Computed values

We ran rev-vdW-DF2 on r²SCAN+rVV10 geometries on the reaction Al-O + NH3 → Al-NH2 + H-O of one molecule with one Al-O bond in a-Al2O3 (average of 3 typical bonds) (remark: barely checked against measurements; a learned potential made the glass; probably about 0.2 eV too low, to judge by coupled cluster on molecules; the search is unsure in glasses with a metal; at some sites the attacked bond doesn't fully break; at some sites a higher saddle may lie on the way) and found that its transition-state energy relative to the gas-phase molecule and pristine glass is 2.67 eV. When the gas-phase dissociative ionization e⁻ + ReO2(NMe2) → ReO2⁺ + NMe2 + 2 e⁻ is calculated with ωB97M-V//ωB97X-D3(BJ) (remark: not checked against measurements; a ground state's spin is unsure), the E_th (thermochemical, 0 K) is 13.79 eV. When amorphous gallium zinc oxide (Ga:Zn = 1:5 in atomic ratio) with interstitial hydrogen (mean over 3 sites with 1 Zn around the site, Fermi level at the conduction band minimum, against ½H2) is calculated with DFT-HSE06 (remark: a learned potential made the glass; not checked against measurements), the q = -1 formation energy (hydride-only data for q = -1) is 0.58 eV. We ran r²SCAN+rVV10 on TiCl4 adsorbed on amorphous HfO2 with 6.7 OH per nm² (1.19 nm² cell) (remark: not checked against measurements; includes a surface proton's move; one patch of a glass that a learned potential made; the adsorbed molecule has a nearly broken bond) and found that its adsorption energy for molecular (undissociated) adsorption, negative if favorable is -2.24 eV. When Mo(111) with adsorbed SiHCl2 is calculated with rev-vdW-DF2 (remark: this method missed its lab check; some starts fell apart, so it may be short-lived), the ΔE_form with HCl, SiH4 and H2 gases as the energy reference is -3.89 eV. When the reaction Hacac → acac* + H* (by O-H scission; Hacac = acetylacetone (enol)) on wurtzite-type CoO(0001) surface with a bridging OH coverage of 5.7 nm⁻² (model of the native oxide of Co) (cell footprint 1.40 nm²) is calculated with HSE06-D3(BJ)//r²SCAN+rVV10 (remark: r2SCAN+rVV10 missed its lab check on barriers; a higher saddle may lie on the way; the saddle may be that of another motion), the transition-state energy referenced to the reactants at infinite separation is -1.42 eV and the largest barrier from any local minimum along the path is 0.03 eV. When gaseous CH2FCHF2 (name: 1,1,2-trifluoroethane) is calculated with B2GP-PLYP-D3(BJ)//ωB97X-D3(BJ), the vertical ionization potential is 12.68 eV and the adiabatic ionization energy is 11.45 eV. When the reaction Rh(acac)(CO)2* + O* → Rh(CO)2* + CH3C(O)2CHC(CH3)O* on Rh(211) (acac: acetylacetonate) is calculated with RPBE//rev-vdW-DF2, the E_TS − E_IS, with the reactants adsorbed separately as the initial state is 2.12 eV. When a two-atom system of uncharged Be and Cs in free space (energies in the center-of-mass system, classical scattering by the repulsive branch of the lowest state identified) is calculated with scalar-relativistic CCSD(T) (remark: not checked against measurements), the transport cross-section σ_tr at E = 100 eV is 2.95 Å², the transport cross-section σ_tr at E = 300 eV is 1.50 Å², the transport cross-section σ_tr at E = 1000 eV is 0.647 Å² and the transport cross-section σ_tr at E = 3000 eV is 0.262 Å². We ran r²SCAN on r²SCAN+rVV10 geometries on a freestanding (101)-oriented Hf0.5Zr0.5O2 thin film 4 cation layers thick, cut from the ferroelectric orthorhombic Pca2_1 phase (polarized along c, alternating planes of hafnium and zirconium, F⁻ attached to the positive face and fluorine substituted for oxygen on the negative face, 1 of each per 37 Å²) (remark: not checked against measurements) and found that its surface energy (mean of both faces, relative to the crystal and free HF and H2O at 0 K) is 1.02 J/m^2, its formation energy relative to bulk monoclinic P21/c and gas-phase HF and H2O at 0 K is 643.4 meV per cation, its total energy of the corresponding bulk phase relative to the bulk m-phase (P21/c) is 54.6 meV per cation, its per-pair energy of placing charges on the bare film's surfaces by reaction with HF and elimination of H2O (negative means energetically favourable) is -3.722 eV and its vacuum level (VL) offset of the +P face with respect to the −P face is -0.94 eV. We ran PW6B95-D3(BJ)//ωB97X-D3(BJ) on the gas-phase reaction HN(CH3)2 + Si(OH)3(Si(OH)3) → SiH(OH)3 + Si(OH)3(N(CH3)2) (second reactant: a molecular model of an oxygen vacancy, which is an Si-Si bond; surface modeled: silica) (remark: not checked against measurements) and found that its enthalpy of the singlet transition state for step 2 of 2 relative to the separated reactants at 298 K is 24.2 kJ/mol. When the rupture of the Sn–O linkage of Sn(OH)3–OSi(OH)3 (a molecular model of tin silicate) on reaction with HCl in water (reactants plus 3 explicit H2O, preformed etchant complex conc. 1 M, incoming group attaches to the metal first) is calculated with ωB97M-V/C-PCM//B3LYP-D4 (remark: this method missed its lab check; the metal has fewer neighbors than in many solids, so may react far more easily than its film; the metal may hold too few waters; ωB97M-V's barriers on metals are below measured ones; forms with a further bridge, which can be much lower, were left out), the largest free energy barrier at 25 °C measured from the reactants or any preceding minimum is 58.1 kJ/mol and the lg(k/s⁻¹) per bond from Eyring theory at 25 °C and c(preassociated etchant) = 1 mol/L is 2.6. We ran HSE06 (partly with r²SCAN force constants) + T-matrix and Boltzmann transport on H_As in cubic BAs (q = -1, S = 1/2, H relaxed off-site, no electron-phonon scattering, defect density 1e20 cm⁻³) (remark: the same calculation in r2SCAN missed its lab check on dopants that give free carriers; leaves out scattering by the defect's spin or reorientation) and found that its mean phonon-defect scattering rate at 1.5 THz (force-constant perturbation only) is 1.5 ns⁻¹, its mean phonon-defect scattering rate at 2 THz (force-constant perturbation only) is 28 ns⁻¹, its mean phonon-defect scattering rate at 3 THz (force-constant perturbation only) is 38 ns⁻¹, its mean phonon-defect scattering rate at 4 THz (force-constant perturbation only) is 110 ns⁻¹, its mean phonon-defect scattering rate at 6 THz (force-constant perturbation only) is 78 ns⁻¹ and its mean phonon-defect scattering rate at 8 THz (force-constant perturbation only) is 83 ns⁻¹. We ran LAK on r²SCAN geometries on an In atom (bonded to 5 O; 3.87 Å from the defect) at interstitial H (charge +1; as a hydroxyl; nearest metals Ga at 2.4 Å, In at 2.7 Å, Ga at 3.0 Å, Ga at 3.0 Å and In at 3.1 Å) in amorphous oxide of In and Ga in the atomic ratio 1:1 (remark: such values missed their lab check, which had only other elements; a learned potential made the glass) and found that its ¹¹⁵In quadrupolar coupling constant C_Q is -171 MHz. When Fe_i in β-Si3N4 (P63/m) (charge -2, spin 1, about Cs symmetry, nucleus: Si with 4 N at 1.80 to 1.82 Å and 1 Fe at 2.42 Å, 2.42 Å from the atom with the most spin) is calculated with r²SCAN on HSE06 geometries, the ∫(ρ↑ − ρ↓) dV over the atom's Voronoi cell is -0.044 electrons. We ran scalar-relativistic r²SCAN on an isolated pair of neutral Li and As atoms (lowest electronic state found, spin-unrestricted) and found that its expectation value of the S² operator with the atoms 1.4 Å apart is 0.00, its expectation value of the S² operator with the atoms 1.5 Å apart is 2.01, its expectation value of the S² operator with the atoms 1.6 Å apart is 2.01, its expectation value of the S² operator with the atoms 1.8 Å apart is 2.01 and its expectation value of the S² operator with the atoms 2 Å apart is 2.01. We ran DFT-r2SCAN on nitrogen substituting for oxygen in amorphous indium zinc oxide with In:Zn = 1:1 (O site with Zn–O = 1.95 Å and In–O = 2.05, 2.11 Å before defect formation, E_F = E_CBM, chemical potentials from ½N2 and ½O2) (remark: a learned potential made the glass; not checked against measurements, and a related check on crystals missed; a single hole may be bound too weakly; one site in one model) and found that its defect formation energy, q = 0 is 4.54 eV. When Nb(CH3)3Cl2 + Al(CH3)3 → Nb(CH3)4Cl + Al(CH3)2Cl (gas-phase ligand exchange) is calculated with collision-limit rate theory on CCSD(T)//ωB97X-D3(BJ) (remark: not checked against measurements; no saddle was found, and the real rate may be far lower; a second search found a slower path, over a saddle), the log10 rate constant (upper bound, cm3 molecule-1 s-1, 100 °C, high-P limit) is -11.5, the log10 rate constant (upper bound, cm3 molecule-1 s-1, 200 °C, high-P limit) is -11.0, the log10 rate constant (upper bound, cm3 molecule-1 s-1, 300 °C, high-P limit) is -10.7 and the log10 rate constant (upper bound, cm3 molecule-1 s-1, 400 °C, high-P limit) is -10.4. We ran PBE0-D3(BJ)//ωB97X-D3(BJ) on the electron-induced heterolytic cleavage MoO2F2 → MoO2F⁺ + F⁻ in the gas phase (remark: not checked against measurements) and found that its E_th (thermochemical, 0 K) is 11.92 eV. When the gas-phase reaction BH2Me → BH + CH4 is calculated with CCSD(T)//PBE0-D3(BJ) (remark: not checked against measurements), the ΔH_rxn at 298 K is 331.2 kJ/mol. When randomly distributed substitutional Ti on Si sites in hexagonal Ti5Si3 (P63/mcm) (concentration 17% on the silicon sublattice, 6.2 per 100 sites overall) is calculated with DFT-PBEsol, the atomic RMSD from ideal lattice sites is 0.11 angstrom and the largest principal strain against the perfect crystal at equal volume (in any cell, uncertain by up to 2 points) is 0.7 %. We ran PBE0-D3(BJ) on the gas-phase reaction BMe2(NiPr2) → BHMe2 + iPrN=CMe2 and found that its absolute value of the TS imaginary frequency is 199 cm^-1, its breaking C-H bond length in the transition state is 2.011 angstrom, its breaking B-N bond length in the transition state is 1.781 angstrom and its d(B-H) of the forming bond in the transition state is 1.237 angstrom. We ran r²SCAN-D4//ωB97X-D3(BJ) on the gas-phase dissociation Mo(NtBu)2 → Mo(NtBu) + NtBu (remark: not checked against measurements; a ground state's spin is unsure) and found that its bond strength (BDE, 0 K) is 5.05 eV. We ran DFT-PBEsol on rutile TiO2 with 2 Al for Ti and 1 O vacancy in 16 formula units (lowest arrangement found, (101) film at -2% biaxial strain, space group P1, the ideal rutile cell's axes, single domain at 0 K and fixed strain) (remark: the same calculation in r2SCAN+rVV10 missed its lab check; the rutile cell can't hold a distortion that may lower it; a very soft mode makes the permittivity uncertain normal to the film; functionals disagree over twofold along one direction; for one orientation of the dopants; the cell is polar, so this may be a frozen ferroelectric's response; undoped rutile TiO2 comes out much too soft) and found that its static relative permittivity ε_r (lowest principal value) is 64.9, its intermediate principal value of the static permittivity tensor is 107 and its maximum static dielectric eigenvalue ε_max is 770.